Computed values

Task: estimate the r2SCAN+SOC result for I substituting for Te (site 1 of 2) in Sc4AsTe3 in I4/mmm (1 in 12) (remark: doubtful: it includes the strain energy of another functional's geometry).
Answer: energy of substitution 1.19 eV

Q: What does HSE06 give for an As substitutional on Pd in pyrite-type palladium pernitride in Pa-3 (dopant: As, 12.5%) (remark: doubtful: a missing or small moment may come from starting with too little spin, or none)?
A: The calculated HOMO-LUMO energy gap ΔEHL is 0.000 eV.

Q: What does MS0 give for BaCu2Si in Pmmn?
A: The density of states within about 0.4 eV of the Fermi energy is 0.374 states/eV per atom.

Q: What does EAM (force field) give for the (11-20) surface of MgTi5 in P-6m2 (8.8 Å film)?
A: The surface energy per unit area is 1.31 J m-2.

Q: What does PET-OMAD-S (machine-learned potential) give for the (11-20) surface of Hf4SbAsP2 in P-6m2 (5.6 Å film)?
A: The surface energy per unit area is 1.76 J m-2.

Task: estimate the HSE06 result for a neutral Nb-on-Hf antisite (site 2 of 2) in Hf5NbN6 in R32 (48-atom cell, from the pure elements) (remark: doubtful: it includes the strain energy of another functional's geometry).
Answer: defect formation enthalpy ΔHf 1.32 eV

Task: estimate the vdW-DF-cx result for a neutral vacancy on the Si sublattice (site 1 of 8) in triclinic Ge3Si8Sn3 in P1 (42-atom cell, μi = μi(pure element)) (remark: doubtful: it includes the strain energy of another functional's geometry).
Answer: defect formation enthalpy ΔHf 2.57 eV

Task: estimate the LDA result for a neutral vacancy on the Sb sublattice (next to 1 Al and 3 Ga) in triclinic AlGa3InSb5 in P1 (30-atom cell, μi = μi(pure element)) (remark: doubtful: it includes the strain energy of another functional's geometry).
Answer: defect formation enthalpy ΔHf 3.29 eV

Q: What does GGA-PBEsol give for orthorhombic Ge2PbSe3 in Cmcm?
A: The ΔHf is -0.20 eV per atom.

Q: What does GGA-PBEsol give for an orthorhombic GeNi5(110) slab in Cmme (4.0 Å thick film)?
A: The work function φ is 5.06 eV.

Task: estimate the r²SCAN result for a neutral native Al interstitial in trigonal AlAuLu in P31m (27-atom cell, μi = μi(pure element)).
Answer: defect formation enthalpy ΔHf 2.78 eV

Task: estimate the PET-MAD-S 1.6 (machine-learned potential) result for monoclinic IrSnTe4 in C2/m.
Answer: average volume per atom 28.2 Å³/atom